Calculations on Mg3Pd4Zn in I4/mmm with r2SCAN yield a colour CIELAB (L*) of 82, a colour CIELAB (a*) of 2, a colour CIELAB (b*) of 9 and a colour CIELAB (C*) of 10.
Calculations on Y8CAs3Se4 in R-3m, rhombohedral with r2SCAN yield a colour CIELAB (L*) of 59, a colour CIELAB (a*) of -8, a colour CIELAB (b*) of -2 and a colour CIELAB (C*) of 9.
With r²SCAN+U, we obtain for GdNi2O4 in Fd-3m, cubic a colour CIELAB (L*) of 54, a colour CIELAB (a*) of 7, a colour CIELAB (b*) of 44 and a colour CIELAB (C*) of 45.
Calculations on YAg6Al6 in Immm, orthorhombic with r2SCAN yield a colour CIELAB (L*) of 84, a colour CIELAB (a*) of 0.00, a colour CIELAB (b*) of 2 and a colour CIELAB (C*) of 2.